Computed values

In5Ga3Te3Se5 (P1, no. 1), neutral Se vacancy (site 1 of 5), cell size N_atoms = 32 | rVV10 | theoretical max. energy gap near E_F: 0.238 eV | theoretical HOMO-LUMO gap: 0.238 eV
GaGeSb (P-3m1, no. 164), Si on the Ge site, 1/8 substitution | DFT-r2SCAN | a: 4.227 Å | length of lattice vector c: 10.40 Å | ⟨d_NN⟩ (dopant site, 4-fold coordination): 2.532 Å | relative change in mean atomic volume: -0.608 %
Mg4La2AuAg (Amm2, no. 38), (110)-oriented surface, 6.0 Å slab | DFT-r2SCAN (remark: doubtful) | density of states within about 0.2 eV of the Fermi energy: 0.781 states/eV per atom
HfPdAgIn (F-43m, no. 216), (110)-oriented surface, 7.0 Å slab | DFT-PBEsol | γ_surf: 1.48 J/m^2
Cd3InGaO6 (R3m), N substituting for O (site 5 of 6), 16.7% N | PBE0 (remark: doubtful: differences from other cells or methods may come from unequal k-meshes, smearings or other settings) | largest local magnetic moment (spin contribution): 0.703 μ_B
CdHgZn3Te5 (Cm, no. 8), (010)-oriented surface, 6.6 Å slab | r2SCAN+D3(BJ)+SOC (remark: doubtful: it includes the strain energy of another functional's geometry) | γ_surf: 0.40 J/m^2
Rb2TeCl2Br4 (I4/m, no. 87) | HSEsol+SOC | theoretical smallest valence-to-conduction band gap at the same k-point: 2.865 eV | directionally averaged hole effective mass (harmonic mean): 1.331 m0
TaW3 (Immm, no. 71), (010)-oriented surface, 9.0 Å slab | DFT-HSE06 | density of states within about 0.2 eV of the Fermi energy: 0.546 states/eV per atom